First-principles data

Within r2SCAN meta-GGA, the 193Ir Mössbauer spectrum of Ca3Ir4Ge4 (space group Immm) is found to have a mean isomer shift δ with respect to metallic iridium of 0.22 mm/s.
Within r2SCAN meta-GGA, the 193Ir Mössbauer effect in Ir4FeTi5 (space group P4/mmm, No. 123) is found to have a mean isomer shift δ with respect to metallic iridium of 1.30 mm/s.